We ran HSE06 (partly with r²SCAN force constants) + T-matrix and Boltzmann transport on V on Al's site in alpha-Al2O3 (space group R-3c) (charge +2, no free-carrier scattering, 1e20 defects/cm³, 300 K, relaxation-time approximation) (remark: the same calculation in r2SCAN missed its lab check on dopants that give free carriers; the defect's scattering is probably a little low) and found that its phonon frequency (below which 50% of the heat is carried) is 4.1 THz and its phonon mean free path (below which 50% of the heat is carried) is 60 nm.

When S/4H-SiC(11-20) at 7.5 S per nm², starting from the bare surface (1.07 nm² cell) is calculated with HSE06//r²SCAN+rVV10 (remark: r2SCAN+rVV10 missed its lab check on level shifts), the highest occupied level of the slab's upper half (relative to vacuum) is -6.12 eV and the lowest unoccupied level of the slab's upper half (relative to vacuum) is -3.59 eV.

We ran HSE06 on r²SCAN geometries on an O atom (bonded to 4 In; 3.76 Å from the defect) at interstitial H (charge -1; as a hydroxyl; nearest metals In at 2.5 Å, In at 2.7 Å, In at 2.8 Å, Ga at 2.8 Å and Ga at 2.9 Å) in amorphous In-Ga-Zn oxide (In:Ga:Zn = 10:1:1) (remark: such values missed their lab check; a learned potential made the glass; it may ionize in a larger cell; metals trap two of the electrons, and in HSE06 such forms are almost never as stable as charge +1) and found that its quadrupole coupling C_Q of ¹⁷O is -1.30 MHz.

When gaseous SiEtCl2 (name: dichloro(ethyl)silicon) is calculated with binary-encounter-Bethe (BEB) theory on G0W0 levels//ωB97X-D3(BJ) (remark: not checked against measurements), the electron energy at the peak of the ionization cross section is 68 eV.

When an excess Y atom in non-crystalline LaAlO3 (charge +3, mean over cells) is calculated with DFT-r2SCAN (remark: not checked against measurements; a learned potential made the glass), the barrier to migrate 10 Å from its lowest site is 3.62 eV.

We ran optB88-vdW on rev-vdW-DF2 geometries on an ordered monolayer of the phosphonic acid C10H6F17O3P (R-PO(OH)2 → RPO3H* + ½ H2, R = 1H,1H,2H,2H-perfluorodecyl) on pristine Al(111) (remark: this kind of calculation missed its lab check) and found that its packing density with the lowest energy per molecule (out of 2.42, 2.9 and 3.63) is 2.90 molecules/nm².

When the recoil ejection of SiCl from the surface of Si0.5Ge0.5(100)-(2×1) fully H-terminated on the dimers, with 0.8 Cl per nm² on former H sites (kick along the outward normal to the group SiCl as a whole, which has 3 Si-Ge bonds to the surface and whose Si lies 1.94 Å below the highest atom, 1.22 nm² cell at 0 K, one trajectory after a recoil of 8.045 eV) is calculated with r²SCAN molecular dynamics, the rise of the SiCl (at 128.96 fs) is 3.53 Å and the rise of the SiCl (at 164.16 fs) is 4.00 Å.

When the (N_P + V_P) complex in ZB indium monophosphide (charge -1, C1 symmetry, local vibrational mode: the 3rd highest of 3) is calculated with DFT-r2SCAN, the harmonic wavenumber is 395 cm-1, the harmonic wavenumber (64-site cell, one k-point) is 397 cm-1 and the harmonic wavenumber (¹⁵N in place of ¹⁴N at the defect's N) is 383 cm-1.